Within DFT (LDA), Hf₀.₅Zr₀.₅O₂ with the monoclinic P21/c structure, Mg acceptors on 3.12% of the cation sublattice, O-site vacancies (1.56%) providing charge compensation (epitaxially strained to the (111) plane of the polar phase at +3% biaxial strain, in its own lowest-energy orientation, single Zr₁₆Hf₁₅MgO₆₃ SQS) (remark: not checked against measurements) is found to have a min(apc, bpc, cpc) of 4.934 Å, a pseudocubic lattice parameter bpc, with apc ≤ bpc ≤ cpc of 5.083 Å and a maximum pseudocubic lattice parameter of 5.299 Å. the Li + Pt system (two neutral atoms in free space) (lowest state identified, atoms colliding head-on, vs. initial relative kinetic energy) was studied in scalar-relativistic r2SCAN (remark: not checked against measurements; lacks spin-orbit coupling, which matters here), where its distance of closest approach r0 at E = 1 eV equals 1.507 Å, its distance of closest approach r0 at E = 3 eV equals 1.389 Å, its distance of closest approach r0 at E = 10 eV equals 1.189 Å, its distance of closest approach r0 at E = 30 eV equals 0.977 Å and its distance of closest approach r0 at E = 100 eV equals 0.741 Å. Within rev-vdW-DF2, the reaction Ti(Cp)* → Ti* + (Cp)* on N/Ti-terminated TiN(100) (remark: the saddle has no imaginary mode on a rigid slab) is found to have a titanium-carbon distance in the activated complex (bond being broken) of 2.90 Å, a net adsorbate charge at the transition state from Bader analysis of 0.17 e and a ZPE(TS) − ZPE(reactant state) of -0.07 eV. Within ωB97M-V without VV10//ωB97X-D3(BJ), gaseous SiMe4 (name: tetramethylsilane) (remark: not checked against measurements) is found to have an electronic contribution to the mean static polarizability of 11.6 Å^3. The reaction N-H* + Ru(dmpd)2 → N-Ru(dmpd)* + Hdmpd (Ru(dmpd)2 = bis(2,4-dimethylpentadienyl)ruthenium) on AlN(0001) with 3/4 ML NH₂ and 1/4 ML NH₃ on the top-layer Al atoms (1.00 nm² surface unit cell, gas-phase pressure of 10 Pa) was studied in transition-state theory on r2SCAN+rVV10 (remark: this method missed its lab check on sticking probabilities; a lower path may exist; the polar slab has an unscreened field), where its kB T² d ln k/dT for the reaction from the adsorbed state at 250 °C equals 2.69 eV, its log10 of the frequency factor for reaction of the adsorbed molecule in s⁻¹ at 250 °C equals 12.7, its log k (base 10, k in s⁻¹) for the surface reaction from the adsorbed state at 250 °C equals -13.2, its log10 of the rate constant of the reverse reaction in s⁻¹ at 250 °C equals 7.8 and its log10 of the probability of reaction per gas-surface collision at 250 °C equals -24.6. Within harmonic transition-state theory on optB88-vdW//rev-vdW-DF2, the conversion of SiN* to N* + Si* on a δ-Ni₂Si(100) slab terminated by its Ni layer (bulk axes b < a < c) (remark: the same calculation in rev-vdW-DF2 missed its lab check on barriers) is found to have a log10 kf(200 °C) in s⁻¹ of 2.0, a log10 kf(300 °C) in s⁻¹ of 3.8 and a log10 kf(400 °C) in s⁻¹ of 5.2. Within G₀W₀@r2SCAN + r2SCAN relaxation energies, the point defect Ga_Y in YAG (Y₃Al₅O₁₂) [Ia3̄d, No. 230] (remark: the host's gap may be too narrow; not converged with the cell's size; not checked against measurements) is found to have a (0/2-) thermodynamic transition level above the valence band edge of 5.64 eV. Within r2SCAN-D4/SMD//B3LYP-D4, the aqueous reaction HF + H9FN6Si4 (SMILES F[Si]12N[SiH]3N[SiH](N[SiH](N3)N1)N2) → H10F2N6Si4 (SMILES N[SiH]1N[SiH]2N[SiH](N1)N[Si](F)(F)N2) (solutes in molecular (undissociated) form, 1 M in pure water, implicit solvation only) (remark: checked against only a few measurements; the continuum hydrates HF too weakly) is found to have a change in Gibbs energy on reaction at 25 °C of -142.4 kJ mol⁻¹. A surface Hf atom (bonded to 6 O, and to O of the adsorbate; 3.1 Å below the adsorbate-free surface's top heavy atom) beside reacted hexafluoroacetylacetone (enol) (split into C5HF6O2 (on Hf) and H (on O)) on OH-terminated amorphous HfO₂ (6.7 OH nm⁻²) (adsorption density 0.84 nm⁻²) was studied in r2SCAN on r2SCAN+rVV10 geometries (remark: one small patch, and a learned potential made the glass; other products may be lower), where its atoms-in-molecules (AIM) charge on Hf in the ground state equals 2.68 e and its final-state partial charge on Hf from Bader analysis, including the charge of the core hole equals 2.83 e. Within rev-vdW-DF2, an adsorbed rhodium cluster of 3 atoms on graphene (adsorbed without reacting with the surface) (remark: the same calculation in r2SCAN+rVV10 missed its lab check) is found to have an energy of the heaped or upright form less the flat-lying form of 0.25 eV. RuCp2 adsorbed on bare Rh(111) (coverage 1.01 per nm², intact) was studied in r2SCAN+rVV10 (remark: this method missed its lab check; partly dissociated, with a bond stretched by over 18%; at best metastable, as a reacted form is lower in r2SCAN+rVV10), where its adsorption energy, defined as E(adsorbate/surface) − E(surface) − E(free adsorbate) equals -2.05 eV. The etch step (*Ge)(*Si)(*SiH)SiF + HF(g) + H2O(g) → (*Ge)(*SiH)SiF2 + *SiH + H2O(g) (HF breaking the Si-Si back bond, with H2O as the proton's relay; Ge in place of one of the site's Si neighbours) on Si(100)-(2×1) slab fully H-capped at the dimers, one H per dimer atom (in-plane supercell area: 1.18 nm2) was studied in r2SCAN+rVV10 (remark: the saddle covers only a later part of the step), where its lower bound on ν‡, the imaginary frequency at the saddle point equals 151 1/cm.